At the hybrid DFT (HSE06) level, the V_{N}× defect (site 4 of 5) in rhombohedral Sc₂GaAl₂N₅ (R3m, rhombohedral) (40-atom cell, from the pure elements) (remark: doubtful: it includes the strain energy of another functional's geometry) shows an E_f of 4.50 eV.

At the GAM level, the V_{Hf}× defect in hexagonal CaHfCu₄Al₂ (P6̄m2, hexagonal) (32-atom cell, from the pure elements) (remark: doubtful: it includes the strain energy of another functional's geometry) shows an E_f of 3.43 eV.

At the hybrid DFT (HSE06) level, the Ba_{In}× defect in triclinic Ba₉In₄N (P1̄, triclinic) (28-atom cell, from the pure elements) (remark: doubtful: it includes the strain energy of another functional's geometry) shows an E_f of 1.13 eV.

At the DFT (r2SCAN) level, the V_{In}× defect in cubic Ti₆InBi (Pm3̄, cubic) (32-atom cell, from the pure elements) shows an E_f of 4.10 eV.

At the DFT (r2SCAN) level, the V_{Ti}× defect in rhombohedral MgTi₂Pd₄Zn (R3̄m, rhombohedral) (32-atom cell, from the pure elements) shows an E_f of 1.87 eV.

At the r2SCAN+D3(BJ)-ATM level, the Scᵢ× defect in tetragonal ScTi₂Al₄ (I4/mmm, tetragonal) (28-atom cell, from the pure elements) shows an E_f of 2.26 eV.

According to PET-OMat-S (machine-learned potential), the V_{C}× defect in trigonal KNiAu₃C₆N₆ (P312, trigonal) (34-atom cell, from the pure elements) has an E_f of 3.16 eV.

According to mBEEF, the V_{N}× defect (site 4 of 4) in monoclinic Y₃Sc₅N₈ (P2/m, monoclinic) (32-atom cell, from the pure elements) (remark: doubtful: it includes the strain energy of another functional's geometry) has an E_f of 3.85 eV.

According to hybrid DFT (HSE06), the Ag_{Y}× defect in tetragonal Y₂AgGa₉ (P4/mmm, tetragonal) (24-atom cell, from the pure elements) (remark: doubtful: it includes the strain energy of another functional's geometry) has an E_f of 2.76 eV.

At the hybrid DFT (HSE06) level, the V_{P}× defect (site 5 of 5) in monoclinic Ga₆AlP₅As₂ (Cm, monoclinic) (42-atom cell, from the pure elements) shows an E_f of 4.35 eV.

According to DFT-PBEsol, the Cᵢ× defect in orthorhombic Ta₂O₅ (tantalum pentoxide) (Cmmm, orthorhombic) (28-atom cell, from the pure elements) has an E_f of 3.72 eV.

According to r2SCAN+SOC, the V_{Ir}× defect (11-fold site) in rhombohedral Mg₂Ta₂Ir₃ (R3̄m, rhombohedral) (28-atom cell, from the pure elements) (remark: doubtful: it includes the strain energy of another functional's geometry) has an E_f of 3.51 eV.